Simulation summary

a-InGaZnO$_4$ model prepared by cooling at 3 K/ps, In atom (bonded to 6 O at 2.09 to 2.63 Å), defect-free, quenched sample 8 / LAK on r2SCAN geometries (remark: such values missed their lab check, which had only other elements; a learned potential made the glass) / C_Q(¹¹⁵In): -240 MHz
amorphous In-Zn oxide (In:Zn = 2:1), In atom (bonded to 5 O; 3.66 Å from the defect) at interstitial H (charge -1; as H on metal; nearest metals In at 1.8 Å, In at 1.9 Å, Zn at 2.9 Å, In at 3.0 Å and Zn at 3.4 Å) / LAK on r2SCAN geometries (remark: such values missed their lab check, which had only other elements; a learned potential made the glass; usually not the lowest form at this charge) / C_Q(¹¹⁵In): 243 MHz
a-InGaZnO (In:Ga:Zn = 1:1:2), In atom (with a share of the trapped electrons; neighbours O at 2.17, 2.19, 2.23 and 2.28 Å; nearest metal Zn at 2.66 Å; 1.89 Å from the defect) at an O vacancy (charge 0; the missing O was bonded to 1 In, 1 Ga and 2 Zn; nearest metals Zn at 1.6 Å, In at 1.9 Å, Zn at 2.3 Å, Ga at 2.5 Å and Zn at 3.2 Å) / HSE06 on r2SCAN geometries (remark: such values missed their lab check, which had only other elements; a learned potential made the glass; it may ionize in a larger cell; includes a lasting rearrangement of the glass) / C_Q(¹¹⁵In): -242 MHz / electric field gradient asymmetry parameter: 0.81
a-InGaZnO (In:Ga:Zn = 4:2:3), In atom (bonded to 5 O at 2.08 to 2.17 Å), defect-free, quenched sample 4 / HSE06 on r2SCAN geometries (remark: such values missed their lab check, which had only other elements; a learned potential made the glass; the sign means little, as η is near 1) / C_Q(¹¹⁵In): -245 MHz
a-InGaZnO (In:Ga:Zn = 2:1:2), In atom (bonded to 5 O; 3.61 Å from the defect) at interstitial H (charge -1; as a hydroxyl; nearest metals Zn at 2.3 Å, Zn at 2.4 Å, In at 2.5 Å, In at 2.7 Å and In at 3.3 Å) / LAK on r2SCAN geometries (remark: such values missed their lab check, which had only other elements; a learned potential made the glass; metals trap two of the electrons, and in HSE06 such forms are almost never as stable as charge +1; includes a lasting rearrangement of the glass) / C_Q(¹¹⁵In): 196 MHz
amorphous In-Ga oxide (In:Ga = 3:1), In atom (neighbours O at 2.11, 2.14, 2.14, 2.23 and 2.25 Å; nearest metal In at 2.96 Å; 3.76 Å from the defect) at an O vacancy (charge +2; the missing O was bonded to 4 In and 1 Ga; nearest metals Ga at 2.2 Å, In at 2.2 Å, In at 2.4 Å, In at 2.5 Å and In at 2.6 Å) / r²SCAN (remark: such values missed their lab check, which had only other elements; a learned potential made the glass; includes a lasting rearrangement of the glass; the sign means little, as η is near 1) / C_Q(¹¹⁵In): -204 MHz / electric field gradient asymmetry parameter: 0.95
a-InGaZnO (In:Ga:Zn = 2:1:1), In atom (bonded to 6 O; 3.62 Å from the defect) at interstitial H (charge -1; as H on metal; nearest metals In at 1.8 Å, In at 2.3 Å, Zn at 2.4 Å, Zn at 3.0 Å and Zn at 3.1 Å) / LAK on r2SCAN geometries (remark: such values missed their lab check, which had only other elements; a learned potential made the glass; usually not the lowest form at this charge; the sign means little, as η is near 1) / C_Q(¹¹⁵In): 187 MHz
amorphous In$_2$O$_3$, In atom (bonded to 5 O; to 6 O without the defect; 2.26 Å from the defect) at an O vacancy (charge 0; the missing O was bonded to 3 In; nearest metals In at 1.5 Å, In at 2.0 Å, In at 2.3 Å, In at 3.4 Å and In at 3.6 Å) / LAK on r2SCAN geometries (remark: such values missed their lab check, which had only other elements; a learned potential made the glass; it may ionize in a larger cell) / C_Q(¹¹⁵In): -176 MHz